FeSi₃₁ (space group I4̄3m, cubic)
functional: HSE06
calculated band gap: 1.15 eV

BrCuO₂Sr₂ (space group R3̄m, rhombohedral)
functional: HSE06
calculated band gap: 4.20 eV